Computed values

Q: What does scalar-relativistic Hartree-Fock give for an isolated pair of neutral Be and W atoms (lowest electronic state found, relative to the separate atoms) (remark: not checked against measurements; lacks spin-orbit coupling, which matters here)?
A: The E_int at R = 0.7 Å is 162.7 eV, the E_int at R = 0.8 Å is 99.83 eV, the E_int at R = 0.9 Å is 62.17 eV, the E_int at R = 1 Å is 39.64 eV, the E_int at R = 1.1 Å is 26.25 eV and the E_int at R = 1.2 Å is 18.29 eV.

Task: estimate the scalar-relativistic MP2 result for the silicon–platinum neutral-atom pair in isolation (zero of energy at infinitely separated atoms, lowest electronic state obtained) (remark: not checked against measurements).
Answer: E_int at R = 0.5 Å 1563.9 eV, E_int at R = 0.6 Å 865.5 eV, E_int at R = 0.7 Å 512.3 eV and E_int at R = 0.8 Å 314.8 eV

Q: What does scalar-relativistic LDA give for the fluorine–tungsten neutral-atom pair in isolation (zero of energy at infinitely separated atoms, lowest electronic state obtained) (remark: not checked against measurements; lacks spin-orbit coupling, which matters here)?
A: The E_int at R = 0.8 Å is 160.5 eV, the E_int at R = 0.9 Å is 92.33 eV, the E_int at R = 1 Å is 52.44 eV, the E_int at R = 1.1 Å is 28.42 eV, the E_int at R = 1.2 Å is 13.69 eV and the E_int at R = 1.3 Å is 4.749 eV.

Q: What does scalar-relativistic LDA give for the potassium–thallium neutral-atom pair in isolation (zero of energy at infinitely separated atoms, lowest electronic state obtained) (remark: not checked against measurements)?
A: The E_int at R = 0.3 Å is 8827.7 eV, the E_int at R = 0.35 Å is 5945.2 eV, the E_int at R = 0.4 Å is 4114.3 eV, the E_int at R = 0.45 Å is 2919.4 eV, the E_int at R = 0.5 Å is 2128.8 eV and the E_int at R = 0.6 Å is 1210.4 eV.

Task: estimate the scalar-relativistic PBE0 result for the chromium–iodine neutral-atom pair in isolation (zero of energy at infinitely separated atoms, lowest electronic state obtained) (remark: not checked against measurements).
Answer: E_int at R = 1.3 Å 49.95 eV, E_int at R = 1.4 Å 33.18 eV, E_int at R = 1.5 Å 21.67 eV, E_int at R = 1.6 Å 13.69 eV, E_int at R = 1.8 Å 4.316 eV and E_int at R = 2 Å -0.104 eV

Q: What does scalar-relativistic LDA give for an isolated pair of neutral Rh and Cd atoms (lowest electronic state found, relative to the separate atoms) (remark: not checked against measurements)?
A: The E_int at R = 0.35 Å is 8457.8 eV, the E_int at R = 0.4 Å is 5800.2 eV, the E_int at R = 0.45 Å is 4155.0 eV, the E_int at R = 0.5 Å is 3078.0 eV, the E_int at R = 0.6 Å is 1754.6 eV and the E_int at R = 0.7 Å is 1002.9 eV.

Q: What does scalar-relativistic r2SCAN give for the silicon–zinc neutral-atom pair in isolation (zero of energy at infinitely separated atoms, lowest electronic state obtained) (remark: not checked against measurements)?
A: The E_int at R = 0.5 Å is 819.2 eV, the E_int at R = 0.6 Å is 479.1 eV, the E_int at R = 0.7 Å is 278.1 eV, the E_int at R = 0.8 Å is 161.1 eV, the E_int at R = 0.9 Å is 96.94 eV and the E_int at R = 1 Å is 60.95 eV.

Q: What does scalar-relativistic ωB97M-V give for the aluminum–bismuth neutral-atom pair in isolation (zero of energy at infinitely separated atoms, lowest electronic state obtained) (remark: not checked against measurements; lacks spin-orbit coupling, which matters here)?
A: The E_int at R = 1 Å is 136.8 eV, the E_int at R = 1.1 Å is 88.60 eV, the E_int at R = 1.2 Å is 58.50 eV, the E_int at R = 1.3 Å is 39.11 eV, the E_int at R = 1.4 Å is 26.23 eV and the E_int at R = 1.5 Å is 17.46 eV.

Q: What does scalar-relativistic r2SCAN give for the selenium–lead neutral-atom pair in isolation (zero of energy at infinitely separated atoms, lowest electronic state obtained) (remark: not checked against measurements)?
A: The E_int at R = 0.35 Å is 9566.6 eV, the E_int at R = 0.4 Å is 6613.2 eV, the E_int at R = 0.45 Å is 4670.3 eV, the E_int at R = 0.5 Å is 3328.0 eV, the E_int at R = 0.6 Å is 1786.5 eV and the E_int at R = 0.7 Å is 1038.0 eV.

Task: estimate the scalar-relativistic ωB97M-V result for the rhodium–platinum neutral-atom pair in isolation (zero of energy at infinitely separated atoms, lowest electronic state obtained) (remark: not checked against measurements; lacks spin-orbit coupling, which matters here).
Answer: E_int at R = 1.1 Å 155.6 eV, E_int at R = 1.2 Å 96.77 eV, E_int at R = 1.3 Å 60.55 eV, E_int at R = 1.4 Å 36.87 eV, E_int at R = 1.5 Å 21.84 eV and E_int at R = 1.6 Å 12.38 eV

Q: What does scalar-relativistic Hartree-Fock give for the cobalt–zirconium neutral-atom pair in isolation (zero of energy at infinitely separated atoms, lowest electronic state obtained) (remark: not checked against measurements)?
A: The E_int at R = 1.2 Å is 39.68 eV, the E_int at R = 1.3 Å is 25.71 eV, the E_int at R = 1.4 Å is 17.50 eV, the E_int at R = 1.5 Å is 12.66 eV, the E_int at R = 1.6 Å is 9.617 eV and the E_int at R = 1.8 Å is 5.336 eV.

Q: What does scalar-relativistic r2SCAN give for the arsenic–iridium neutral-atom pair in isolation (zero of energy at infinitely separated atoms, lowest electronic state obtained) (remark: not checked against measurements; lacks spin-orbit coupling, which matters here)?
A: The E_int at R = 1.6 Å is 5.936 eV, the E_int at R = 1.8 Å is -1.492 eV and the E_int at R = 2 Å is -3.631 eV.

Q: What does scalar-relativistic CCSD(T) give for the iron–gold neutral-atom pair in isolation (zero of energy at infinitely separated atoms, lowest electronic state obtained) (remark: not checked against measurements)?
A: The E_int at R = 0.35 Å is 7392.2 eV, the E_int at R = 0.9 Å is 257.6 eV, the E_int at R = 1 Å is 159.0 eV, the E_int at R = 1.1 Å is 100.6 eV, the E_int at R = 1.2 Å is 64.91 eV and the E_int at R = 1.3 Å is 41.99 eV.

Task: estimate the scalar-relativistic ωB97M-V result for an isolated pair of neutral Sr and Cs atoms (lowest electronic state found, relative to the separate atoms) (remark: not checked against measurements).
Answer: E_int at R = 0.35 Å 8156.4 eV, E_int at R = 0.4 Å 5587.9 eV, E_int at R = 0.45 Å 3993.7 eV, E_int at R = 0.5 Å 2966.5 eV, E_int at R = 0.6 Å 1731.0 eV and E_int at R = 0.7 Å 1027.6 eV

Q: What does scalar-relativistic r2SCAN give for the argon–xenon neutral-atom pair in isolation (zero of energy at infinitely separated atoms, lowest electronic state obtained) (remark: this method missed its lab check on noble gases' repulsion below 80 eV)?
A: The E_int at R = 3.25 Å is 0.142 eV, the E_int at R = 3.5 Å is 0.046 eV and the E_int at R = 3.75 Å is 0.009 eV.

Task: estimate the scalar-relativistic PBE0 result for the aluminum–antimony neutral-atom pair in isolation (zero of energy at infinitely separated atoms, lowest electronic state obtained) (remark: not checked against measurements).
Answer: E_int at R = 0.6 Å 734.7 eV, E_int at R = 0.7 Å 455.6 eV, E_int at R = 0.8 Å 279.7 eV, E_int at R = 0.9 Å 172.6 eV, E_int at R = 1 Å 109.3 eV and E_int at R = 1.1 Å 71.29 eV

Q: What does scalar-relativistic Hartree-Fock give for the lanthanum–tungsten neutral-atom pair in isolation (zero of energy at infinitely separated atoms, lowest electronic state obtained) (remark: not checked against measurements)?
A: The E_int at R = 0.9 Å is 508.3 eV and the E_int at R = 1 Å is 321.9 eV.

Q: What does scalar-relativistic Hartree-Fock give for the xenon–lutetium neutral-atom pair in isolation (zero of energy at infinitely separated atoms, lowest electronic state obtained) (remark: not checked against measurements)?
A: The E_int at R = 0.4 Å is 8307.9 eV, the E_int at R = 0.45 Å is 5715.5 eV, the E_int at R = 0.5 Å is 4063.3 eV, the E_int at R = 0.6 Å is 2210.7 eV, the E_int at R = 0.7 Å is 1265.6 eV and the E_int at R = 0.8 Å is 753.3 eV.

Q: What does scalar-relativistic Hartree-Fock give for an isolated pair of neutral Be and N atoms (lowest electronic state found, relative to the separate atoms) (remark: not checked against measurements)?
A: The E_int at R = 0.25 Å is 473.3 eV, the E_int at R = 0.3 Å is 314.5 eV, the E_int at R = 0.35 Å is 217.5 eV, the E_int at R = 0.4 Å is 156.3 eV, the E_int at R = 0.45 Å is 116.3 eV and the E_int at R = 0.5 Å is 89.33 eV.

Q: What does scalar-relativistic r2SCAN give for the lithium–zinc neutral-atom pair in isolation (zero of energy at infinitely separated atoms, lowest electronic state obtained) (remark: not checked against measurements)?
A: The E_int at R = 2.2 Å is 0.148 eV, the E_int at R = 2.4 Å is -0.108 eV and the E_int at R = 2.6 Å is -0.223 eV.

Q: What does scalar-relativistic Hartree-Fock give for the copper–strontium neutral-atom pair in isolation (zero of energy at infinitely separated atoms, lowest electronic state obtained) (remark: not checked against measurements)?
A: The E_int at R = 2 Å is 3.303 eV, the E_int at R = 2.2 Å is 1.827 eV and the E_int at R = 2.4 Å is 0.923 eV.

Q: What does scalar-relativistic Hartree-Fock give for an isolated pair of neutral Mn and Sb atoms (lowest electronic state found, relative to the separate atoms) (remark: not checked against measurements)?
A: The E_int at R = 2.2 Å is 1.807 eV and the E_int at R = 2.4 Å is 0.499 eV.

Q: What does scalar-relativistic MP2 give for an isolated pair of neutral Rh and Xe atoms (lowest electronic state found, relative to the separate atoms) (remark: not checked against measurements)?
A: The E_int at R = 0.35 Å is 9062.5 eV, the E_int at R = 0.4 Å is 6274.5 eV, the E_int at R = 0.45 Å is 4544.5 eV, the E_int at R = 0.5 Å is 3378.4 eV, the E_int at R = 0.6 Å is 1922.3 eV and the E_int at R = 0.7 Å is 1110.7 eV.

Q: What does scalar-relativistic LDA give for an isolated pair of neutral Ni and Pb atoms (lowest electronic state found, relative to the separate atoms) (remark: not checked against measurements)?
A: The E_int at R = 0.35 Å is 8070.8 eV, the E_int at R = 0.4 Å is 5522.5 eV, the E_int at R = 0.45 Å is 3905.6 eV, the E_int at R = 0.5 Å is 2812.9 eV, the E_int at R = 0.6 Å is 1487.0 eV and the E_int at R = 0.7 Å is 826.3 eV.

Q: What does scalar-relativistic MP2 give for the yttrium–niobium neutral-atom pair in isolation (zero of energy at infinitely separated atoms, lowest electronic state obtained) (remark: not checked against measurements)?
A: The E_int at R = 0.9 Å is 310.6 eV, the E_int at R = 1 Å is 196.6 eV, the E_int at R = 1.1 Å is 124.1 eV, the E_int at R = 1.2 Å is 78.57 eV, the E_int at R = 1.3 Å is 49.36 eV and the E_int at R = 1.4 Å is 29.80 eV.

Q: What does scalar-relativistic ωB97M-V give for the hydrogen–nitrogen neutral-atom pair in isolation (zero of energy at infinitely separated atoms, lowest electronic state obtained) (remark: not checked against measurements)?
A: The E_int at R = 0.6 Å is 7.384 eV, the E_int at R = 0.7 Å is 1.203 eV, the E_int at R = 0.8 Å is -1.843 eV and the E_int at R = 0.9 Å is -3.209 eV.

Q: What does scalar-relativistic r2SCAN give for an isolated pair of neutral Ti and Sb atoms (lowest electronic state found, relative to the separate atoms) (remark: not checked against measurements)?
A: The E_int at R = 0.6 Å is 1050.1 eV, the E_int at R = 0.7 Å is 610.1 eV, the E_int at R = 0.8 Å is 379.4 eV and the E_int at R = 0.9 Å is 248.8 eV.

Task: estimate the scalar-relativistic CCSD(T) result for the beryllium–aluminum neutral-atom pair in isolation (zero of energy at infinitely separated atoms, lowest electronic state obtained) (remark: not checked against measurements).
Answer: E_int at R = 1.2 Å 12.35 eV, E_int at R = 1.3 Å 8.936 eV, E_int at R = 1.4 Å 6.315 eV, E_int at R = 1.5 Å 4.352 eV, E_int at R = 1.6 Å 2.933 eV and E_int at R = 1.8 Å 1.246 eV

Task: estimate the scalar-relativistic PBE0 result for an isolated pair of neutral P and Mn atoms (lowest electronic state found, relative to the separate atoms) (remark: not checked against measurements).
Answer: E_int at R = 1.1 Å 38.66 eV, E_int at R = 1.2 Å 24.55 eV, E_int at R = 1.3 Å 15.37 eV, E_int at R = 1.4 Å 9.174 eV, E_int at R = 1.5 Å 5.155 eV and E_int at R = 1.6 Å 2.592 eV

Task: estimate the scalar-relativistic Hartree-Fock result for an isolated pair of neutral Al and W atoms (lowest electronic state found, relative to the separate atoms) (remark: not checked against measurements; lacks spin-orbit coupling, which matters here).
Answer: E_int at R = 0.9 Å 183.8 eV, E_int at R = 1 Å 120.4 eV, E_int at R = 1.1 Å 78.36 eV, E_int at R = 1.2 Å 51.50 eV, E_int at R = 1.3 Å 34.57 eV and E_int at R = 1.4 Å 23.84 eV

Task: estimate the scalar-relativistic MP2 result for the aluminum–titanium neutral-atom pair in isolation (zero of energy at infinitely separated atoms, lowest electronic state obtained) (remark: not checked against measurements).
Answer: E_int at R = 0.45 Å 867.0 eV, E_int at R = 0.5 Å 638.9 eV, E_int at R = 0.6 Å 375.7 eV, E_int at R = 0.7 Å 242.0 eV, E_int at R = 0.9 Å 109.2 eV and E_int at R = 1 Å 70.84 eV

Task: estimate the scalar-relativistic MP2 result for the phosphorus–copper neutral-atom pair in isolation (zero of energy at infinitely separated atoms, lowest electronic state obtained) (remark: not checked against measurements).
Answer: E_int at R = 0.5 Å 840.0 eV, E_int at R = 0.6 Å 487.8 eV, E_int at R = 0.7 Å 275.8 eV, E_int at R = 0.8 Å 156.8 eV, E_int at R = 0.9 Å 92.36 eV and E_int at R = 1 Å 56.48 eV